DFT results

tetragonal ZrAg6Al (P4/mmm, #123) was studied in DFT (PBEsol), where its density of states within about 0.2 eV of the Fermi level equals 0.435 states/eV per atom, its elastic constant C11 equals 192.6 GPa, its elastic constant C12 equals 41.35 GPa, its elastic constant C13 equals 108.0 GPa, its elastic constant C33 equals 159.9 GPa and its elastic constant C44 equals 47.57 GPa.

Within DFT (LDA), Sc4RuAg3 (P4/mmm) is found to have a calculated band gap of 0.00 eV.

Within RPA@r2SCAN, tetragonal Nb3Cr2 (I4/mmm, #139) is found to have a formation energy of 0.06 eV per atom.

tetragonal Fe5GaSi2 (I4/mmm, #139) was studied in PET-OMat-S (machine-learned potential), where its bulk modulus equals 208 GPa.

tetragonal LaLuBi2 (P4/mmm, #123) was studied in DFT (PBEsol), where its bulk modulus equals 56 GPa.

orthorhombic NbV2As (Cmcm, #63) (lattice parameters set to NbV2P values) was studied in DFT (r2SCAN), where its calculated band gap equals 0.00 eV.

Within DFT (PBEsol), trigonal RbFeO6I (P312, #149) (remark: doubtful: two programs disagree under PBEsol) is found to have a formation energy of -0.93 eV per atom.

Within optB86b-vdW, orthorhombic NiPdIn2 (Pmm2, #25) (biaxial ε∥ = +1%, (001) plane) is found to have a density of states within about 0.4 eV of the Fermi level of 0.429 states/eV per atom.

A nanosheet of ordered PbS0.5Se0.5 (biaxial strain ε∥ = -0.8%) was studied in DFT (PBEsol) (remark: doubtful), where its hole mass (harmonic mean over directions) equals 0.144 m_e.

monoclinic Sc2Ge2Se7 (C2/m, #12) was studied in DFT (r2SCAN), where its mean distance from the Se site to its first shell of neighbours equals 2.365 Å.

Within DFT (r2SCAN), rhombohedral iridium trioxide (IrO3) (R-3c, #167) is found to have a calculated band gap of 0.00 eV.

triclinic C3H6Cl6Si3 (P-1, #2) was studied in r2SCAN+D3(BJ) (remark: doubtful), where its mean electron effective mass equals 2.78 electron masses.

PbGeTeO6 (P312) was studied in MACE-MPA-0 (machine-learned potential), where its formation energy equals -1.51 eV per atom.

Within mBEEF, Pb7In3O2 (Cmmm) (remark: doubtful: it includes the strain energy of another functional's geometry) is found to have a formation energy of -0.21 eV per atom.

La3AuN3 (P4/mmm) (+1.5% uniaxial strain along [100]) was studied in r2SCAN+SOC, where its volume equals 18.6 Å³ per atom.

tetragonal LaPt2Ni (P4/mmm, #123) was studied in PET-OMat-S (machine-learned potential) (remark: without LO-TO splitting), where its highest zone-center phonon frequency equals 165 cm⁻¹.